{"formula": "tetragonal IrRh2Ti3", "sg": "P4/mmm, #123", "case": "Mg(Ti) (next to 4 Ir, 4 Rh and 4 Ti), 1 in every 12 substituted", "xc": "MACE-MPA-0 (machine-learned potential)", "ΔE_sub [eV]": 0.2}
{"formula": "fluorite-type PtSn2", "sg": "Fm-3m, #225", "case": "Co(Pt), 1 in every 8 substituted", "xc": "r²SCAN", "ΔE_sub [eV]": 1.4}